Task: estimate the r2SCAN result for orthorhombic YB (Pnma).
Answer: ΔHf -0.42 eV/atom

Task: estimate the r2SCAN result for monoclinic Zr2Ti4C3Sb3 (C2/c).
Answer: Drude plasma frequency 3.86 eV, RMS Fermi velocity 3.94 ×10⁵ m/s, ρ0λ product 13.5 ×10⁻¹⁶ Ω m², ωp,min 2.66 eV, ħω_p (max) 4.38 eV and product of bulk resistivity and mean free path (ρ0λ) along the optimal axis 10.5 ×10⁻¹⁶ Ω m²